We ran PET-OMat-S (machine-learned potential) on TiMoSi6C8 in No. 160 and found that its average volume per atom is 11 Å³/atom.
When GaAl3BN5 in No. 160 is calculated with LDA, the calculated E_g is 2.5 eV.
When MoSe2 in No. 164 is calculated with PBEsol, the mass per unit volume is 7.025 g/cm³, the mean NN distance is 2.536 Å, the lattice parameter along the a axis is 3.241 Å, the length of lattice vector c is 6.598 Å and the Mo-site bond length averaged over the 6 nearest neighbours is 2.536 Å. In the lab, MoSe2 (2H, P63/mmc) shows a density of 6.98 g/cm³.
When Zr2Ta2Ge3 in C2/m is calculated with PET-OMAD-S (machine-learned potential) (remark: without LO-TO splitting), the highest optical phonon frequency at Γ is 245 cm-1.
When Zr5Al2Ge3 in No. 166 is calculated with PBEsol, the average volume per atom is 21 Å³/atom.
We ran SevenNet-l3i5 (machine-learned potential) on BiMoN3 in Ama2 (-2% uniaxial strain along [100]) and found that its average volume per atom is 16 Å³/atom.
We ran PET-OMat-S+D3(BJ) (machine-learned potential) on TaMnCoAl in No. 216 (+1.6% biaxial strain in the (110) plane) and found that its E(ε) − E(0) is 8.707 meV atom⁻¹ and its direction-averaged in-plane stress σ_ip (positive for tension) is 6.605 GPa.
When Cs4Ag2PAs in No. 38 (+1.6% biaxial strain in the (100) plane) is calculated with MGGAC, the calculated E_g is 1.5 eV.